Simulation summary

Sn5C3Ge2 (P3m1) was studied in DFT-PBEsol, where its computed E_gap equals 0.00 eV. orthorhombic hafnium indium phosphide (Hf3InP) (Cmcm, No. 63) was studied in v2-sregTM, where its near-Fermi-level density of states (DOS, window half-width ≈ 0.2 eV) equals 0.661 states/eV per atom.